Simulation summary

Formula  Symmetry  Case  Theory  Remark  Result
ordered AlTe0.5Se0.5  R3m  -  PET-OMat-S+D3(BJ) (machine-learned potential)  -  bulk modulus 28 GPa
BaBrI  F-43m  pressure: 4 GPa  MACE-MPA-0+D3(BJ) (machine-learned potential)  without LO-TO splitting  highest zone-center phonon 113 cm-1
SrV2As2  P-3m1  -  MACE-MPA-0 (machine-learned potential)  -  lowest optical phonon at the zone centre (negative if imaginary) 60.06 cm⁻¹
BaSrHf2O6 (barium strontium hafnium oxide)  P4/mmm  uniaxially strained by +2% along [010]  PBE+D3(BJ)-ATM  -  volume 14.5 Å³/atom